Calculated properties

Q: What does rVV10 give for C10H4Cl2N4Te4 in P2_1/c, monoclinic?
A: The m_e* is 0.53 mₑ.

Task: estimate the TASK result for CsBiSSe in R3m, rhombohedral ((0001) plane strained biaxially by +0.8%).
Answer: m_e* 0.28 mₑ

Q: What does LAK give for Li2AgF3 in P-3m1 (remark: doubtful: the cell isn't fully relaxed)?
A: The m_e* is 1.14 mₑ.

Q: What does PBEsol give for ordered Pb4CdSe0.5S2.5Te2 in Cm, monoclinic (remark: doubtful)?
A: The m_e* is 0.19 mₑ.

Task: estimate the MGGAC result for CaAg2SnS4 in I222.
Answer: m_e* 0.34 mₑ

Task: estimate the MVS result for BAl3P4 in Amm2, orthorhombic (remark: doubtful).
Answer: m_e* 0.52 mₑ

Q: What does HLE16 give for Al2Ga4SbPAs4 in Cm, monoclinic?
A: The m_e* is 0.08 mₑ.

Task: estimate the HSE06+D3(BJ) result for C8H26Al2N4 in P-1, triclinic (under 3 GPa pressure).
Answer: m_e* 1.20 mₑ

Q: What does PBEsol give for ordered MgZr0.5Ti0.5O3 in R3, rhombohedral ((11-20) plane strained biaxially by -1.2%) (remark: doubtful)?
A: The m_e* is 3.72 mₑ.

Q: What does rVV10 give for C18H10Cl2O2S2 in P-1, triclinic (remark: doubtful)?
A: The m_e* is 5.06 mₑ.

Q: What does HSE06+D3 give for CClN in I4mm, tetragonal (under 3 GPa pressure) (remark: doubtful: two programs disagree under rVV10)?
A: The m_e* is 1.06 mₑ.

Task: estimate the r2SCAN result for Ba2WO5 in Pnma, orthorhombic (remark: doubtful).
Answer: m_e* 1.29 mₑ

Task: estimate the HSE06+D3(BJ) result for As4Se2S3 in C2/c, monoclinic (-2.4% uniaxial deformation along [100]).
Answer: m_e* 0.52 mₑ

Task: estimate the HSE06+D3(BJ) result for Na2PdI6 in R-3, rhombohedral.
Answer: m_e* 1.22 mₑ

Task: estimate the r2SCAN result for ordered Fr4Zr0.5Ti0.5Te4 in Amm2, orthorhombic (remark: doubtful).
Answer: m_e* 2.91 mₑ

Q: What does PBEsol+D3 give for MgCd2Se3 in P3m1, trigonal (in the MgCd2S3 lattice)?
A: The m_e* is 0.12 mₑ.